W2Tc3 (P42/mnm): calculated and measured properties

Band gap. Calculations give 0.00 eV with DFT (r2SCAN). Measurements give 0 eV (CrFe type (tP30), a metal, no gap).